Task: estimate the r²SCAN result for Ca2InNbO6 [P21/c] (at 600 K).
Answer: cubic-to-harmonic force ratio in percent at classical thermal displacements 22, 4ph percentage of the scattering rate of heat-carrying modes 17 and 100 × κ_C/(κ_P + κ_C) 33

Task: estimate the r²SCAN result for Ba₂MgH₆ [P-3m1] (evaluated at temperature T = 300 K).
Answer: cubic-to-harmonic force ratio in percent at classical thermal displacements 18, 4ph percentage of the scattering rate of heat-carrying modes 5 and 100 × κ_C/(κ_P + κ_C) 4

Q: What does r²SCAN give for SrAu₂F₈ [I422] (evaluated at temperature T = 300 K)?
A: The cubic-to-harmonic force ratio in percent at classical thermal displacements is 18, the 4ph percentage of the scattering rate of heat-carrying modes is 20 and the 100 × κ_C/(κ_P + κ_C) is 12.

Task: estimate the r²SCAN result for maleevite (BaSi₂B₂O₈) (evaluated at temperature T = 300 K).
Answer: cubic-to-harmonic force ratio in percent at classical thermal displacements 12, 4ph percentage of the scattering rate of heat-carrying modes 6 and 100 × κ_C/(κ_P + κ_C) 11

Q: What does r2SCAN+U give for MnCr₂SnO₆ [R3] (evaluated at temperature T = 300 K)?
A: The cubic-to-harmonic force ratio in percent at classical thermal displacements is 14, the 4ph percentage of the scattering rate of heat-carrying modes is 3 and the 100 × κ_C/(κ_P + κ_C) is 1.

Q: What does r²SCAN give for Cs₂NaVO₄ [P2₁/m] (evaluated at temperature T = 300 K)?
A: The cubic-to-harmonic force ratio in percent at classical thermal displacements is 17, the 4ph percentage of the scattering rate of heat-carrying modes is 22 and the 100 × κ_C/(κ_P + κ_C) is 21.

Task: estimate the r²SCAN result for HgAl₂Se₄ [Fd-3m] (evaluated at temperature T = 300 K).
Answer: cubic-to-harmonic force ratio in percent at classical thermal displacements 18, 4ph percentage of the scattering rate of heat-carrying modes 9 and 100 × κ_C/(κ_P + κ_C) 12

Q: What does r²SCAN give for ErBi₂O₄Br [P4/mmm] (evaluated at temperature T = 300 K)?
A: The cubic-to-harmonic force ratio in percent at classical thermal displacements is 15, the 4ph percentage of the scattering rate of heat-carrying modes is 11 and the 100 × κ_C/(κ_P + κ_C) is 3.

Q: What does r²SCAN give for HfZrTiPd4As4 [Pm] (at 300 K)?
A: The cubic-to-harmonic force ratio in percent at classical thermal displacements is 19, the 4ph percentage of the scattering rate of heat-carrying modes is 5 and the 100 × κ_C/(κ_P + κ_C) is 4.

Task: estimate the r2SCAN+U result for RbCrV₂O₇ [P2/c] (evaluated at temperature T = 300 K).
Answer: cubic-to-harmonic force ratio in percent at classical thermal displacements 14, 4ph percentage of the scattering rate of heat-carrying modes 10 and 100 × κ_C/(κ_P + κ_C) 8

Q: What does r2SCAN+U give for SrNi₂F₈ [C2] (evaluated at temperature T = 300 K)?
A: The cubic-to-harmonic force ratio in percent at classical thermal displacements is 18, the 4ph percentage of the scattering rate of heat-carrying modes is 11 and the 100 × κ_C/(κ_P + κ_C) is 15.

Task: estimate the r²SCAN result for NaLuS2 [R-3m] (at 600 K).
Answer: cubic-to-harmonic force ratio in percent at classical thermal displacements 27, 4ph percentage of the scattering rate of heat-carrying modes 16 and 100 × κ_C/(κ_P + κ_C) 6

Q: What does r2SCAN+rVV10 give for BSeF [P3m1] (at 300 K)?
A: The cubic-to-harmonic force ratio in percent at classical thermal displacements is 15, the 4ph percentage of the scattering rate of heat-carrying modes is 28 and the 100 × κ_C/(κ_P + κ_C) is 0.00.

Q: What does r2SCAN+rVV10 give for SrCa8As6 [R-3] (at 600 K)?
A: The cubic-to-harmonic force ratio in percent at classical thermal displacements is 26, the 4ph percentage of the scattering rate of heat-carrying modes is 12 and the 100 × κ_C/(κ_P + κ_C) is 27.

Task: estimate the r2SCAN+U result for cobalt(II) orthoborate [Pnnm] (evaluated at temperature T = 300 K).
Answer: cubic-to-harmonic force ratio in percent at classical thermal displacements 14, 4ph percentage of the scattering rate of heat-carrying modes 5 and 100 × κ_C/(κ_P + κ_C) 6

Task: estimate the r2SCAN+rVV10 result for Ba₂YS₃ [C2/m] (evaluated at temperature T = 600 K).
Answer: cubic-to-harmonic force ratio in percent at classical thermal displacements 25, 4ph percentage of the scattering rate of heat-carrying modes 12 and 100 × κ_C/(κ_P + κ_C) 5

Q: What does r2SCAN+U give for In₂AlMoO₆ [R3] (evaluated at temperature T = 600 K)?
A: The cubic-to-harmonic force ratio in percent at classical thermal displacements is 20, the 4ph percentage of the scattering rate of heat-carrying modes is 6 and the 100 × κ_C/(κ_P + κ_C) is 9.

Task: estimate the r2SCAN+U result for ZnCoSnO4 [Imma] (at 300 K).
Answer: cubic-to-harmonic force ratio in percent at classical thermal displacements 16, 4ph percentage of the scattering rate of heat-carrying modes 4 and 100 × κ_C/(κ_P + κ_C) 2

Q: What does r²SCAN give for Chevrel-phase Mo₃S₄ (evaluated at temperature T = 600 K)?
A: The cubic-to-harmonic force ratio in percent at classical thermal displacements is 24, the 4ph percentage of the scattering rate of heat-carrying modes is 3 and the 100 × κ_C/(κ_P + κ_C) is 6.

Q: What does r²SCAN give for AuOF [R-3] (evaluated at temperature T = 300 K)?
A: The cubic-to-harmonic force ratio in percent at classical thermal displacements is 15, the 4ph percentage of the scattering rate of heat-carrying modes is 29 and the 100 × κ_C/(κ_P + κ_C) is 7.

Q: What does r²SCAN give for NaSr3BiO6 [R-3c] (at 600 K)?
A: The cubic-to-harmonic force ratio in percent at classical thermal displacements is 24, the 4ph percentage of the scattering rate of heat-carrying modes is 14 and the 100 × κ_C/(κ_P + κ_C) is 26.

Task: estimate the r²SCAN result for MoNi3 [Pmmn] (at 300 K).
Answer: cubic-to-harmonic force ratio in percent at classical thermal displacements 14, 4ph percentage of the scattering rate of heat-carrying modes 9 and 100 × κ_C/(κ_P + κ_C) 2

Task: estimate the r2SCAN+rVV10 result for HoSI [Pmmn] (evaluated at temperature T = 300 K).
Answer: cubic-to-harmonic force ratio in percent at classical thermal displacements 19, 4ph percentage of the scattering rate of heat-carrying modes 22 and 100 × κ_C/(κ_P + κ_C) 2

Task: estimate the r2SCAN+rVV10 result for KMgBi [P4/nmm] (evaluated at temperature T = 300 K).
Answer: cubic-to-harmonic force ratio in percent at classical thermal displacements 21, 4ph percentage of the scattering rate of heat-carrying modes 9 and 100 × κ_C/(κ_P + κ_C) 1